compound  case  functional  result
AlN  N-on-Al antisite (N_Al), charge +3, spin 1/2, about Cs symmetry, nucleus: Al with 4 N at 1.87 to 1.91 Å, 1.91 Å from the atom with the most spin  PBEsol on HSE06 geometries  ²⁷Al quadrupolar coupling constant 4.99 MHz; net spin within the atom's Voronoi cell 0.003 electrons
α-Al₂O₃  Mg–H defect pair (Mg_Al–Hᵢ), charge +2, spin 1, about C1 symmetry, nucleus: Al with 6 O at 1.83 to 2.01 Å, 1.99 Å from the atom with the most spin  HSE06 hybrid DFT  ²⁷Al quadrupolar coupling constant 5.54 MHz; asymmetry of the EFG tensor 0.23; net spin within the atom's Voronoi cell -0.010 electrons; PAW-sphere s spin population of the atom -0.003 electrons; local p-channel spin population (PAW-sphere projection) -0.006 electrons; integrated d spin density inside the atomic PAW sphere -0.003 electrons